DFT results

With r2SCAN meta-GGA, we obtain for CsCuTiSe3 [P21/m] (remark: doubtful: the gap is so narrow that the bands may be inverted) an electron effective mass m* of 1.07 mₑ.

With vdW-DF-C09, we obtain for the (110) surface of AgCu2 [I4/mmm] (9.6 Å film) a γ<sub>surf</sub> of 1.78 J/m2.

Calculations on Nb on the Zr site (6-fold site) in scandium zirconium carbide Sc<sub>2</sub>Zr<sub>3</sub>C<sub>4</sub> [#12] (1 in 9) with PET-OMat-S (machine-learned potential) yield an energy of substitution of 0.22 eV.

Calculations on the (0 0 1) surface plane of intermetallic CoCu<sub>2</sub>Al<sub>8</sub> [#12] (14.9 Å film) with DFT (PBEsol) yield a density of states within about 0.2 eV of the Fermi energy of 0.337 states/eV per atom.

Calculations on ordered AgCl<sub>0.5</sub>I<sub>0.5</sub> [#122] with r2SCAN meta-GGA yield a Debye temperature from elastic constants of 84.52 K.

With r2SCAN meta-GGA, we obtain for the (1 0 1) surface plane of hafnium copper phosphide Hf<sub>4</sub>CuP [#124] (6.0 Å film) a density of states within about 0.2 eV of the Fermi energy of 0.973 states/eV per atom.

Calculations on Cl substituting for P in wurtzite BP [P63mc] (1 in 36) with DFT (PBEsol) yield an energy of substitution of 4.56 eV.

With DFT (PBEsol), we obtain for the (010) surface of HgZnS2 [Cm] (7.9 Å film) an E<sub>vac</sub> − E<sub>CBM</sub> of 4.45 eV.

Calculations on the (10-11) surface of V4Pt [R-3m] (10.5 Å film) with DFT (PBEsol) yield a theoretical band gap of 0.00 eV.

Calculations on the barium scandium gold sulfide BaScAuS<sub>3</sub> [#11] with N12 (remark: doubtful: it includes the strain energy of another functional's geometry) yield a formation energy of -1.36 eV per atom.

Calculations on the (1 0 0) surface plane of intermetallic MgLaGa<sub>2</sub>Al [#119] (4.3 Å film) with r2SCAN meta-GGA yield a γ<sub>surf</sub> of 1.08 J/m2.

Calculations on a neutral O interstitial in calcium niobium oxide Ca<sub>6</sub>NbO<sub>8</sub> [#225] (30-atom cell) with DFT (PBEsol) yield a density of states within about 0.4 eV of the Fermi energy of 0.002 states/eV per atom.